First-principles data

Task: estimate the PET-OMAD-S (machine-learned potential) result for MgNb₂Ni₃ in P4/mmm, #123 ((001)-plane biaxial strain: +1.6%).
Answer: E_strained − E_unstrained 3.173 meV atom⁻¹ and mean biaxial stress (tension positive) 2.280 GPa

Task: estimate the r²SCAN result for YAlN₂ in P3m1, #156 (under biaxial strain of -1.5% in the (101̄0) plane, other dimensions fixed).
Answer: E_strained − E_unstrained 7.100 meV atom⁻¹ and mean biaxial stress (tension positive) -5.215 GPa

Task: estimate the r²SCAN result for PbHfO₃ in R3m, #160 ((0001)-plane biaxial strain: -0.75%).
Answer: E_strained − E_unstrained 1.671 meV atom⁻¹ and mean biaxial stress (tension positive) -2.315 GPa

Task: estimate the r²SCAN result for ZnGeN₂ in R3̄m, #166 ((101̄0)-plane biaxial strain: +1%).
Answer: E_strained − E_unstrained 2.643 meV atom⁻¹ and mean biaxial stress (tension positive) 4.459 GPa

Q: What does WC give for K₂CdSiTe₄ in I4̄2m, #121 (under +1.2% shear between [110] and [001])?
A: The E_strained − E_unstrained is 0.116 meV atom⁻¹ and the shearing stress is 0.096 GPa.

Task: estimate the r²SCAN result for NbAs in I41md (+3.6% shear strain between [100] and [001]).
Answer: E_strained − E_unstrained 5.929 meV atom⁻¹ and shearing stress 3.160 GPa

Q: What does PBEsol+D3(BJ) give for 2H-SiC (under +6.75% shear between [112̄0] and [11̄00])?
A: The E_strained − E_unstrained is 29.11 meV atom⁻¹ and the shearing stress is 13.41 GPa.

Q: What does CHGNet 0.3.0+D3(BJ) (machine-learned potential) give for MoSSe in Cm, #8 (under biaxial strain of +2.25% in the (100) plane, other dimensions fixed)?
A: The E_strained − E_unstrained is 14.34 meV atom⁻¹ and the mean biaxial stress (tension positive) is 4.951 GPa.